Computed values

When the band of the Hf-O stretch of OH bonded to Hf (mixed with the bend of OH bonded to Hf; the 2nd highest in wavenumber of 3 such; one mode per cell) at the reacting site before the step Hf-O-H* + GaMe3 → Hf-O-GaMe2* + CH4 (earlier: HfCl4 binds at O-H and loses Cl as HCl, then H2O replaces the grafted group's Cl with OH, releasing HCl (three times)) on OH-terminated α-cristobalite SiO₂(101) with 4.9 single Si-OH groups per nm² (lateral cell size 1.6 nm²) is calculated with r2SCAN+rVV10 (remark: less sure, as it couples to atoms that were held), the proportion of the band due to the named motion is 52 %.